Simulation summary

r²SCAN predicts that LiTaTe3O12 (P1) has an electric field gradient V_zz at Li of 0.121 ×10²¹ V/m², a quadrupole asymmetry parameter for lithium of 0.22, a magnitude of e²qQ/h at the Li site of 0.117 MHz, a highest ν_NQR(Li) of 0.059 MHz, an electric field gradient V_zz at Ta of -9.00 ×10²¹ V/m² and a quadrupole asymmetry parameter for tantalum of 0.21. r²SCAN shifted to the HSE06 gap + spin-orbit coupling predicts that CdI2 (R-3m) has a photon energy hν at the 1 per micron onset of direct absorption of 3.36 eV, a calculated E_onset − E_g of 0.41 eV, a photon energy hν at the 10 per micron onset of direct absorption of 3.89 eV, a 589 nm absorption coefficient due to k-conserving transitions of 0.00 per μm and an ideal solar cell efficiency η (thickness L = 0.5 μm, direct absorption) of 1.8 %.